DFT results

| Compound | Symmetry | Case | Method | Remark | Isotropic ³³S hyperfine coupling a [MHz] | Axial ³³S hyperfine coupling b (A∥ = a + 2b) [MHz] |
|---|---|---|---|---|---|---|
| beta-Ga2O3 | C2/m | Li on Ga's site next to S on O's site, charge -1, spin 1/2, on the Ga site with 4 O at a mean 1.84 Å and the O site with 3 Ga at a mean 1.91 Å, about Cs symmetry, nucleus: S with 2 Ga at 2.30 Å and 1 Li at 2.37 Å, part of the defect and with the most spin | DFT-HSE06 | this charge is never the stable one; the isotropic part lacks core polarization | 14.8 | 75.5 |
| germanium-I | - | S_Ge-Bi_Ge associate, at the measured lattice, charge 0, spin 1/2, about Cs symmetry, nucleus: S with 3 Ge at 2.31 to 2.67 Å, part of the defect, 2.67 Å from the atom with the most spin | PBEsol on HSE06 geometries | this charge is never the stable one; sensitive to the k-mesh; the isotropic part lacks core polarization | 61.5 | 9.12 |
| alpha-quartz silica | - | S_O-P_Si associate, charge 0, spin 1/2, about C1 symmetry, nucleus: S with 1 Si at 2.06 Å and 1 P at 2.23 Å, part of the defect, 2.23 Å from the atom with the most spin | DD-PBE0 on HSE06 geometries | this charge is never the stable one; the isotropic part lacks core polarization | 39.0 | 40.2 |
| monoclinic HfO2 | P21/c | N on O's site next to S on O's site, charge 0, spin 1/2, on the O site with 4 Hf at a mean 2.20 Å and the O site with 3 Hf at a mean 2.08 Å, about C1 symmetry, nucleus: S with 5 Hf at 2.43 to 3.07 Å, 1 N at 2.49 Å and 3 O at 2.62 to 2.72 Å, part of the defect, 2.49 Å from the atom with the most spin | DFT-HSE06 | this charge is never the stable one; the isotropic part lacks core polarization | 66.8 | 40.9 |
| 4H-SiC | P63mc | S on C's site next to a vacancy of Si, 4H polytype, charge +1, spin 3/2, on the hexagonal site of Si and the quasi-cubic site of C, about Cs symmetry, nucleus: S with 3 Si at 2.19 to 2.20 Å, part of the defect, 3.01 Å from the atom with the most spin | DD-PBE0 on HSE06 geometries | a state with opposed spins is lower; the ground state is unsure; the isotropic part lacks core polarization | 27.2 | 2.53 |
| diamond cubic Si | Fd-3m | S on Si's site, charge +1, spin 1/2, about Td symmetry, nucleus: S with 4 Si at 2.44 Å, part of the defect, 2.44 Å from the atom with the most spin | PBEsol on HSE06 geometries | the isotropic part lacks core polarization | 263 | 0.00 |
| cubic boron nitride | - | Hᵢ-S_N associate, charge +1, spin 1/2, about Cs symmetry, nucleus: S with 4 B at 1.72 to 1.80 Å, part of the defect, 1.72 Å from the atom with the most spin | DFT-HSE06 | this charge is never the stable one; the isotropic part lacks core polarization | -14.9 | -1.24 |
| wurtzite aluminum nitride | - | S_N-C_N associate, charge +1, spin 1/2, about Cs symmetry, nucleus: S with 4 Al at 2.21 to 2.30 Å, part of the defect, 2.96 Å from the atom with the most spin | PBEsol on HSE06 geometries | the isotropic part lacks core polarization | 26.4 | 9.05 |